Simulation summary

Q: What does r²SCAN give for WRuN [Imma, orthorhombic]?
A: The density is 14.15 g/cm³, the mean distance to the nearest neighbour is 2.073 Å, the lattice constant a is 4.114 Å, the lattice constant b is 4.236 Å, the lattice constant c is 8.055 Å and the mean distance from the Ru site to its 3 nearest neighbours is 2.113 Å.

Task: estimate the r²SCAN result for ZnCd4In2S8 [I-4m2].
Answer: density 4.485 g/cm³, mean distance to the nearest neighbour 2.433 Å, lattice constant a 8.056 Å, lattice constant c 11.42 Å, mean distance from Zn to its 4 nearest neighbours 2.371 Å and mean distance from Cd to its 4 nearest neighbours 2.546 Å

Q: What does GGA-PBEsol give for Tl₃Bi₃Se₂STe₃ [Cm, monoclinic]?
A: The density is 8.141 g/cm³, the mean distance to the nearest neighbour is 3.004 Å, the lattice constant a is 7.514 Å, the lattice constant b is 13.01 Å, the lattice constant c is 7.969 Å and the β of the conventional cell is 108.3 °.

Task: estimate the GGA-PBEsol result for ordered Cs₀.₅K₀.₅AgTe [P3̄m1, trigonal].
Answer: density 5.338 g/cm³, mean distance to the nearest neighbour 3.074 Å, lattice constant a 4.744 Å, lattice constant c 10.26 Å and mean distance from the Ag site to its 7 nearest neighbours 3.277 Å

Q: What does r²SCAN give for Ag₂RhIrCa₄N₂ [I4/mmm, tetragonal]?
A: The density is 6.046 g/cm³, the mean distance to the nearest neighbour is 2.392 Å, the lattice constant a is 7.131 Å, the lattice constant c is 7.554 Å, the mean distance from Rh to its 2 nearest neighbours is 1.899 Å and the mean distance from Ir to its 2 nearest neighbours is 1.878 Å.

Q: What does r²SCAN give for B₇NAs₆ [R3, rhombohedral]?
A: The density is 5.182 g/cm³, the mean distance to the nearest neighbour is 1.893 Å, the lattice constant a is 8.643 Å, the lattice constant c is 8.012 Å and the mean distance from the B site to its first shell of neighbours is 1.938 Å.

Q: What does r²SCAN give for Cu₂AgRh [Pmm2, orthorhombic]?
A: The density is 10.27 g/cm³, the mean distance to the nearest neighbour is 2.608 Å, the lattice constant a is 2.670 Å, the lattice constant b is 4.475 Å, the lattice constant c is 4.572 Å and the mean distance from the Rh site to its 12 nearest neighbours is 2.687 Å.

Task: estimate the r²SCAN result for GaZnAl₄ [P4/mmm, tetragonal].
Answer: density 4.248 g/cm³, mean distance to the nearest neighbour 2.796 Å, lattice constant a 2.834 Å, lattice constant c 11.83 Å and mean distance from the Al site to its first shell of neighbours 2.860 Å

Task: estimate the r²SCAN result for Lu₂LaCs₃S₆ [Cm, monoclinic].
Answer: density 5.060 g/cm³, mean distance to the nearest neighbour 2.913 Å, lattice constant a 7.100 Å, lattice constant b 12.29 Å, lattice constant c 8.460 Å and β of the conventional cell 106.3 °

Task: estimate the r²SCAN result for CaBa₂F₆ [Immm, orthorhombic].
Answer: density 4.508 g/cm³, mean distance to the nearest neighbour 2.462 Å, lattice constant a 4.217 Å, lattice constant b 5.993 Å, lattice constant c 12.50 Å and mean distance from the Ca site to its 8 nearest neighbours 2.437 Å

Task: estimate the r²SCAN result for ZnCuRhAu [F4̄3m, cubic].
Answer: density 12.88 g/cm³, mean distance to the nearest neighbour 2.619 Å, lattice constant a 6.047 Å and mean distance from the Rh site to its 8 nearest neighbours 2.619 Å

Task: estimate the r²SCAN result for CrGe (chromium monogermanide) [P2₁3, cubic] (+1.5% biaxial strain in the (001) plane).
Answer: density 7.278 g/cm³, mean distance to the nearest neighbour 2.484 Å, shortest distance from Ge to its first shell of neighbours 2.484 Å, longest distance from Ge to its first shell of neighbours 3.012 Å and strain normal to the (001) plane -0.731 %

Task: estimate the r²SCAN result for SnCN2 [P63/mmc].
Answer: density 4.013 g/cm³, mean distance to the nearest neighbour 1.570 Å, lattice constant a 3.891 Å, lattice constant c 10.02 Å and mean distance from the Sn site to its 6 nearest neighbours 2.581 Å

Q: What does HSE give for SrAlAuS3 [Cmcm]?
A: The density is 5.120 g/cm³, the mean distance to the nearest neighbour is 2.467 Å, the lattice constant a is 3.747 Å, the lattice constant b is 14.14 Å, the lattice constant c is 9.983 Å and the mean distance from the Al site to its 6 nearest neighbours is 2.510 Å.

Q: What does GGA-PBEsol give for AlIrCoTa [Pmmm, orthorhombic]?
A: The density is 13.67 g/cm³, the mean distance to the nearest neighbour is 2.626 Å, the lattice constant a is 3.416 Å, the lattice constant b is 3.990 Å, the lattice constant c is 4.090 Å and the mean distance from the Co site to its 12 nearest neighbours is 2.716 Å.

Task: estimate the HSE result for Ca₂Sr₂As₂S [I4/mmm, tetragonal].
Answer: density 3.436 g/cm³, mean distance to the nearest neighbour 2.820 Å, lattice constant a 5.090 Å, lattice constant c 16.31 Å and mean distance from the As site to its 9 nearest neighbours 3.456 Å

Task: estimate the rVV10 result for WSn3S5Se3 [Pm].
Answer: density 5.307 g/cm³, mean distance to the nearest neighbour 2.560 Å, lattice constant a 5.874 Å, lattice constant b 3.702 Å, lattice constant c 13.49 Å and β of the conventional cell 91.66 °

Q: What does HSE give for GaAl3As3Sb [R3m]?
A: The density is 4.222 g/cm³, the mean distance to the nearest neighbour is 2.497 Å, the lattice constant a is 8.211 Å, the lattice constant c is 10.05 Å and the mean distance from As to its 4 nearest neighbours is 2.485 Å.

Task: estimate the r²SCAN result for Li2TlRhO4 [P2/m].
Answer: density 7.483 g/cm³, mean distance to the nearest neighbour 2.124 Å, lattice constant a 5.275 Å, lattice constant b 3.131 Å, lattice constant c 5.613 Å and β of the conventional cell 112.8 °

Q: What does r²SCAN give for ordered Ba₀.₅Sr₀.₅O₂ [Cmmm, orthorhombic]?
A: The density is 5.204 g/cm³, the mean distance to the nearest neighbour is 1.870 Å, the mean distance from Ba to its 10 nearest neighbours is 2.700 Å and the mean distance from Sr to its 10 nearest neighbours is 2.699 Å.

Q: What does r²SCAN give for Cd8S6TeSe [Pm]?
A: The density is 5.010 g/cm³, the mean distance to the nearest neighbour is 2.568 Å, the lattice constant a is 6.907 Å, the lattice constant b is 8.484 Å, the lattice constant c is 7.343 Å and the β of the conventional cell is 90.04 °.

Task: estimate the r²SCAN result for Ba₃As₂O₈ [R3̄m, rhombohedral].
Answer: density 5.573 g/cm³, mean distance to the nearest neighbour 1.914 Å, lattice constant a 5.783 Å, lattice constant c 21.29 Å and mean distance from the As site to its 4 nearest neighbours 1.695 Å
When it is measured, the density is 5.6 g/cm³ (trigonal) and a = 5.753, c = 21.18 Å (trigonal).

Q: What does r²SCAN give for NiNb [Pmma, orthorhombic]?
A: The density is 8.953 g/cm³, the mean distance to the nearest neighbour is 2.619 Å, the lattice constant a is 4.374 Å, the lattice constant b is 2.695 Å, the lattice constant c is 4.771 Å and the mean distance from the Ni site to its 12 nearest neighbours is 2.697 Å.

Q: What does r²SCAN give for Pd₃Nb₃Ti₃ZrHf₂ [Cmm2, orthorhombic]?
A: The density is 9.288 g/cm³, the mean distance to the nearest neighbour is 2.806 Å, the lattice constant a is 4.630 Å, the lattice constant b is 13.89 Å, the lattice constant c is 6.616 Å and the mean distance from Hf to its 14 nearest neighbours is 3.057 Å.

Q: What does r²SCAN give for CTi₂ [P3̄m1, trigonal]?
A: The density is 4.492 g/cm³, the mean distance to the nearest neighbour is 2.113 Å, the lattice constant a is 3.059 Å, the lattice constant c is 4.915 Å and the mean distance from the Ti site to its 3 nearest neighbours is 2.113 Å.

Q: What does r²SCAN give for ordered Mg₀.₂₅Hg₀.₇₅Te [P4̄3m, cubic]?
A: The density is 6.724 g/cm³, the mean distance to the nearest neighbour is 2.818 Å, the lattice constant a is 6.547 Å, the mean distance from Hg to its 4 nearest neighbours is 2.847 Å and the mean distance from Mg to its 4 nearest neighbours is 2.801 Å.

Q: What does r²SCAN give for CdMg₂BN₃ [P6₃/mmc, hexagonal]?
A: The density is 3.705 g/cm³, the mean distance to the nearest neighbour is 1.780 Å, the lattice constant a is 3.680 Å, the lattice constant c is 16.35 Å and the mean distance from the Cd site to its 3 nearest neighbours is 2.124 Å.

Task: estimate the GGA-PBEsol result for GaAs (gallium arsenide) [P6₃/mmc, hexagonal].
Answer: density 6.376 g/cm³, mean distance to the nearest neighbour 2.662 Å, lattice constant a 3.701 Å, lattice constant c 6.352 Å and mean distance from the Ga site to its 6 nearest neighbours 2.662 Å
Measurements on GaAs (cubic, F-43m) find a density of 5.32 g/cm³ (298 K).

Q: What does GGA-PBEsol give for Y₃GdO₄F₄ [Cm, monoclinic]?
A: The density is 5.973 g/cm³, the mean distance to the nearest neighbour is 2.306 Å, the lattice constant a is 12.79 Å, the lattice constant b is 3.790 Å, the lattice constant c is 6.564 Å and the β of the conventional cell is 99.83 °.

Q: What does r²SCAN give for ZnInPt₂ [Pmmm, orthorhombic]?
A: The density is 14.91 g/cm³, the mean distance to the nearest neighbour is 2.762 Å, the lattice constant a is 2.934 Å, the lattice constant b is 3.718 Å, the lattice constant c is 5.825 Å and the mean distance from the In site to its 12 nearest neighbours is 2.853 Å.

Q: What does r²SCAN give for LiMgTlO3 [Imm2]?
A: The density is 7.060 g/cm³, the mean distance to the nearest neighbour is 2.094 Å, the lattice constant a is 3.186 Å, the lattice constant b is 4.261 Å, the lattice constant c is 9.829 Å and the mean distance from the Tl site to its 6 nearest neighbours is 2.281 Å.

Q: What does r²SCAN give for CdBeSSe [R3m, rhombohedral]?
A: The density is 4.579 g/cm³, the mean distance to the nearest neighbour is 2.294 Å, the lattice constant a is 3.840 Å, the lattice constant c is 19.80 Å and the mean distance from the Be site to its 4 nearest neighbours is 2.271 Å.